Simulation summary

Pb3(BO3)2 (C2/m), scheme: MBD-FI, parts: layers; HSE06+MBD-FI (on r2SCAN+rVV10's structures); HSE06 exfoliation energy per unit area with many-body dispersion (MBD-FI): 18.3 meV/Å²
3R-niobium diselenide, scheme: MBD-FI, parts: layers; HSE06+MBD-FI (on r2SCAN+rVV10's structures); HSE06 exfoliation energy per unit area with many-body dispersion (MBD-FI): 21.3 meV/Å²
Sn3As2Te2S4 (R-3m), scheme: MBD-FI, parts: layers; HSE06+MBD-FI (on r2SCAN+rVV10's structures); HSE06 exfoliation energy per unit area with many-body dispersion (MBD-FI): 14.7 meV/Å²
SnGeSe2 (Pmc2_1), scheme: MBD-FI, parts: layers; HSE06+MBD-FI (on r2SCAN+rVV10's structures); HSE06 exfoliation energy per unit area with many-body dispersion (MBD-FI): 33.4 meV/Å²
ZrP2O6F2 (P-3m1), scheme: MBD-FI, parts: layers; HSE06+MBD-FI (on r2SCAN+D4's structures); HSE06 exfoliation energy per unit area with many-body dispersion (MBD-FI): 10.6 meV/Å²
PdTeSe (P3m1), scheme: MBD-FI, parts: layers; HSE06+MBD-FI (on r2SCAN+rVV10's structures); HSE06 exfoliation energy per unit area with many-body dispersion (MBD-FI): 44.8 meV/Å²
Sb2Si3O9 (P6_3/m), scheme: MBD-FI, parts: layers; HSE06+MBD-FI (on r2SCAN+D4's structures); HSE06 exfoliation energy per unit area with many-body dispersion (MBD-FI): 35.54 meV/Å²
AlGeSe3 (P-31m), scheme: MBD-FI, parts: layers; HSE06+MBD-FI (on r2SCAN+D4's structures, with its gain from restacking); HSE06 exfoliation energy per unit area with many-body dispersion (MBD-FI): 14.0 meV/Å²
VSe5 (Cmcm), scheme: MBD-FI, parts: layers; HSE06+MBD-FI (on r2SCAN+rVV10's structures); HSE06 exfoliation energy per unit area with many-body dispersion (MBD-FI): 14.8 meV/Å²
beta-GaS (P63/mmc), scheme: MBD-FI, parts: layers; HSE06+MBD-FI (on r2SCAN+rVV10's structures); HSE06 exfoliation energy per unit area with many-body dispersion (MBD-FI): 12.6 meV/Å²
Nb3Te2 (I4/mmm), scheme: MBD-FI, parts: layers; HSE06+MBD-FI (on r2SCAN+D4's structures); HSE06 exfoliation energy per unit area with many-body dispersion (MBD-FI): 32.48 meV/Å²
TaPtTe5 (Cmcm), scheme: MBD-FI, parts: layers; HSE06+MBD-FI (on r2SCAN+D4's structures); HSE06 exfoliation energy per unit area with many-body dispersion (MBD-FI): 18.98 meV/Å²
vanadium diselenide (VSe2) (P6_3/mmc), scheme: MBD-FI, parts: layers; HSE06+MBD-FI (on r2SCAN+rVV10's structures); HSE06 exfoliation energy per unit area with many-body dispersion (MBD-FI): 19.52 meV/Å²
In2SiS3 (P-1), scheme: MBD-FI, parts: layers; HSE06+MBD-FI (on r2SCAN+rVV10's structures); HSE06 exfoliation energy per unit area with many-body dispersion (MBD-FI): 20.3 meV/Å²
Cu3Mg(OH)6Cl2 (P-3m1), scheme: MBD-FI, parts: layers; HSE06+MBD-FI (on r2SCAN+U+rVV10's structures); HSE06 exfoliation energy per unit area with many-body dispersion (MBD-FI): 38.0 meV/Å²
Bi2Sn3Se6 (R-3m), scheme: MBD-FI, parts: layers; HSE06+MBD-FI (on r2SCAN+rVV10's structures); HSE06 exfoliation energy per unit area with many-body dispersion (MBD-FI): 12.5 meV/Å²
IrNb9S20 (P-1), scheme: MBD-FI, parts: layers; HSE06+MBD-FI (on r2SCAN+rVV10's structures); HSE06 exfoliation energy per unit area with many-body dispersion (MBD-FI): 19.3 meV/Å²
beta-tin(II) sulfide, scheme: MBD-FI, parts: layers; HSE06+MBD-FI (on r2SCAN+rVV10's structures); HSE06 exfoliation energy per unit area with many-body dispersion (MBD-FI): 32.5 meV/Å²
brucite-type cadmium(II) hydroxide, scheme: MBD-FI, parts: layers; HSE06+MBD-FI (on r2SCAN+rVV10's structures); HSE06 exfoliation energy per unit area with many-body dispersion (MBD-FI): 29.0 meV/Å²
SrBi2O4 (C2/m), scheme: MBD-FI, parts: layers; HSE06+MBD-FI (on r2SCAN+rVV10's structures); HSE06 exfoliation energy per unit area with many-body dispersion (MBD-FI): 14.7 meV/Å²
NbTe3 (Cmcm), scheme: MBD-FI, parts: layers; HSE06+MBD-FI (on r2SCAN+D4's structures); HSE06 exfoliation energy per unit area with many-body dispersion (MBD-FI): 30.5 meV/Å²
PtTe2 (P-3m1), scheme: MBD-FI, parts: layers; HSE06+MBD-FI (on r2SCAN+D4's structures); HSE06 exfoliation energy per unit area with many-body dispersion (MBD-FI): 27.8 meV/Å²
Mg7Sb10O18Br8 (P-1), scheme: MBD-FI, parts: layers; HSE06+MBD-FI (on r2SCAN+U+rVV10's structures); HSE06 exfoliation energy per unit area with many-body dispersion (MBD-FI): 12.5 meV/Å²
beta-hafnium nitride bromide (R-3m), scheme: MBD-FI, parts: layers; HSE06+MBD-FI (on r2SCAN+rVV10's structures); HSE06 exfoliation energy per unit area with many-body dispersion (MBD-FI): 12.6 meV/Å²
AgNb2S4 (P3m1), scheme: MBD-FI, parts: layers; HSE06+MBD-FI (on r2SCAN+rVV10's structures, with its gain from restacking); HSE06 exfoliation energy per unit area with many-body dispersion (MBD-FI): 26.3 meV/Å²
TiTe5 (Cmcm), scheme: MBD-FI, parts: layers; HSE06+MBD-FI (on r2SCAN+rVV10's structures); HSE06 exfoliation energy per unit area with many-body dispersion (MBD-FI): 16.1 meV/Å²
Mg(IO3)2 (P3), scheme: MBD-FI, parts: layers; HSE06+MBD-FI (on r2SCAN+rVV10's structures); HSE06 exfoliation energy per unit area with many-body dispersion (MBD-FI): 59.3 meV/Å²
TiGeO3 (R-3), scheme: MBD-FI, parts: layers; HSE06+MBD-FI (on r2SCAN+U+rVV10's structures); HSE06 exfoliation energy per unit area with many-body dispersion (MBD-FI): 14.3 meV/Å²